Computed values

Within LDA, Ca₂Ir₂In (space group Immm) (remark: doubtful: it includes the strain energy of another functional's geometry) is found to have a formation energy of -0.4 eV/atom.

TiMo₃Se₆Te₂ (space group Imm2) was studied in r²SCAN+D3(BJ), where its formation energy equals -0.7 eV/atom.

LuPt₅As (space group P4/mmm) was studied in HSE06 (remark: doubtful: it includes the strain energy of another functional's geometry), where its formation energy equals -0.9 eV/atom.

Within r2SCAN, ordered Mg₀.₅Cd₀.₅Y₃In₂ (space group P4/mmm) is found to have a formation energy of -0.5 eV/atom.

Within r2SCAN, LaLu₂O₄ (space group Cmcm) is found to have a formation energy of -3.5 eV/atom.

W₂MoSe₄Te₂ (space group P-6m2) was studied in r²SCAN+rVV10, where its formation energy equals -0.5 eV/atom.

Pt₂Ag (space group Cmmm) was studied in RPA@r²SCAN, where its formation energy equals 0.1 eV/atom.

strontium mononitride (space group C2/m) was studied in LDA (remark: doubtful: it includes the strain energy of another functional's geometry), where its formation energy equals -1.1 eV/atom.

ordered Mo₀.₂₅W₀.₇₅Te₂ (space group P-1) was studied in HSE06+D3(BJ) (remark: doubtful: it includes the strain energy of another functional's geometry), where its formation energy equals -0.2 eV/atom.

Within HSE06, Na₂Li₂MoO₄ (space group C2/m) (remark: doubtful: it includes the strain energy of another functional's geometry) is found to have a formation energy of -1.8 eV/atom.

AuSbTe₂ (space group Amm2) was studied in r2SCAN, where its formation energy equals 0.0 eV/atom.

Within HSE06, BaTa₄S₆ (space group P4/mmm) (remark: doubtful: it includes the strain energy of another functional's geometry) is found to have a formation energy of -1.1 eV/atom.

Ni₃AgSn₂Sb (space group Cm) was studied in SevenNet-l3i5 (machine-learned potential), where its formation energy equals -0.1 eV/atom.

ordered Sr₀.₅Ca₁.₅RhAgN (space group Fmmm) was studied in HSE06, where its formation energy equals -0.5 eV/atom.

Ta₂Ru₅ (space group R-3m) was studied in r²SCAN+SOC (remark: doubtful: it includes the strain energy of another functional's geometry), where its formation energy equals 0.1 eV/atom.

Within PBEsol, PbAuF5 (space group P-1) is found to have a formation energy of -1.6 eV/atom.

TiMoPtSi₃ (space group Amm2) was studied in RPA@r²SCAN (remark: doubtful: it includes the strain energy of another functional's geometry), where its formation energy equals -0.3 eV/atom.

SnIrSSe3 (space group Pm) was studied in HSE06 (remark: doubtful: it includes the strain energy of another functional's geometry), where its formation energy equals -0.4 eV/atom.

Within MS2, KBaSb (space group P-62m) is found to have a formation energy of -0.8 eV/atom.

Ba₂IrCuO₆ (space group Fm-3m) was studied in LDA, where its formation energy equals -1.9 eV/atom.

Within optB88-vdW, Fe5CoNi (space group Cm) (remark: doubtful: it includes the strain energy of another functional's geometry) is found to have a formation energy of 0.0 eV/atom.

Within PET-OMat-S (machine-learned potential), SrCaAu2Sn2 (space group P-3m1) is found to have a formation energy of -0.7 eV/atom.

Within PBEsol, Co₂Ni (space group Pnma) is found to have a formation energy of 0.0 eV/atom.

AgCd₂AlSe₄ (space group P1) (P1 order with 58% unlike pairs) was studied in r2SCAN, where its formation energy equals -0.7 eV/atom.

Ti6CuTe2 (space group P-62m) was studied in PET-MAD-S 1.6 (machine-learned potential), where its formation energy equals -0.4 eV/atom.

In experiments on WSi2 (C11 tetragonal, I4/mmm), the formation enthalpy is -22 kcal/mol. tungsten disilicide (space group Pnma) was studied in HSE06 (remark: doubtful: it includes the strain energy of another functional's geometry), where its formation energy equals -0.4 eV/atom.

Within HSE06, ordered Sr₀.₅Ca₀.₅LaAgSe₃ (space group Pm) is found to have a formation energy of -1.7 eV/atom.

CoNi₄Ag₃ (space group Cmmm) was studied in LDA, where its formation energy equals 0.3 eV/atom.

Cu₃Bi (space group P6₃/mmc) was studied in PBEsol, where its formation energy equals 0.2 eV/atom.

As measured, SnSe (Pnma) has a formation enthalpy of -88.7 kJ/mol (298.15 K). tin selenide (space group R-3m) was studied in optPBE-vdW, where its formation energy equals -0.4 eV/atom.

MgCd₅S₆ (space group C222) was studied in r2SCAN, where its formation energy equals -0.9 eV/atom.

BeHg3TeS3 (space group Amm2) was studied in r2SCAN, where its formation energy equals -0.3 eV/atom.